Calculated properties

| Crystal | Symmetry | Functional | Remark | E_f [eV atom⁻¹] |
|---|---|---|---|---|
| orthorhombic AlAs2In3P2 | Cmm2 | r2SCAN | - | -0.45 |
| cubic IrNi | Pm-3m | RPA@PBEsol | doubtful: it includes the strain energy of another functional's geometry | 0.12 |
| monoclinic Be2CdSe4Zn | Pm | PBEsol | - | -0.67 |
| rhombohedral AuBa2N | R-3m | PBEsol+D3 | - | -0.55 |